Computed values

According to HSE, an oxygen–germanium defect pair (O_{N}–Ge_{Si}) in beta-Si3N4 (charge 0, spin 1/2, on the N site with 3 Si at a mean 1.73 Å, about Cs symmetry, nucleus: Si with 4 N at 1.71 to 1.74 Å, 2.9 Å from the atom with the most spin, mean of 2 alike) (remark: this charge is never the stable one) has a N↑ − N↓ in the atom's Voronoi cell of 0.001 electrons, a PAW-sphere s spin population of the atom of -0.001 electrons and a d-orbital spin population in the atom's PAW sphere of 0.001 electrons.
At the HSE level, nitrogen on the oxygen site (N_{O}) in monoclinic HfO2 (P21/c) (charge +2, spin 1/2, on the O site with 3 Hf at a mean 2.08 Å, about C1 symmetry, nucleus: Hf with 6 O at 2.03 to 2.28 Å and 1 N at 2.14 Å, 2.14 Å from the atom with the most spin) shows a N↑ − N↓ in the atom's Voronoi cell of -0.005 electrons and a d-orbital spin population in the atom's PAW sphere of -0.008 electrons.
According to PBEsol on HSE06 geometries, a hydrogen–vacancy defect pair (H_{i}–V_{Si}) in Si (charge -1, spin 1, about C3v symmetry, nucleus: Si with 4 Si at 2.36 Å, 3.95 Å from the atom with the most spin, mean of 3 alike) (remark: the ground state is unsure) has a N↑ − N↓ in the atom's Voronoi cell of 0.025 electrons.
At the r2SCAN on HSE06 geometries level, a fluorine–fluorine defect pair (F_{i}–F_{O}) in alpha-quartz SiO2 (charge -1, spin 1/2, about C1 symmetry, nucleus: Si with 3 O at 1.63 to 1.65 Å, with the most spin) (remark: this charge is never the stable one) shows a N↑ − N↓ in the atom's Voronoi cell of 0.567 electrons.
According to DD-PBE0 on HSE06 geometries, a vacancy–carbon defect pair (V_{O}–C_{N}) in sinoite (Si2N2O) (charge 0, spin 1/2, about C1 symmetry, nucleus: Si with 2 N at 1.76 to 1.77 Å and 1 C at 1.84 Å, 1.84 Å from the atom with the most spin) has a N↑ − N↓ in the atom's Voronoi cell of 0.010 electrons.
According to r2SCAN on HSE06 geometries, a vacancy–phosphorus defect pair (V_{C}–P_{C}) in 4H-SiC (P63mc) (4H polytype, charge +2, spin 1/2, on the quasi-cubic site of C and the quasi-cubic site of C, about C1 symmetry, nucleus: Si with 3 C at 1.84 to 1.88 Å, 3.23 Å from the atom with the most spin) has a N↑ − N↓ in the atom's Voronoi cell of 0.179 electrons.
According to PBEsol on HSE06 geometries, a hydrogen–nitrogen defect pair (H_{i}–N_{O}) in hafnon (HfSiO4) (charge +1, spin 1/2, about C1 symmetry, nucleus: Si with 3 O at 1.60 to 1.61 Å and 1 N at 1.75 Å, 1.75 Å from the atom with the most spin) (remark: this charge is never the stable one) has a N↑ − N↓ in the atom's Voronoi cell of -0.001 electrons.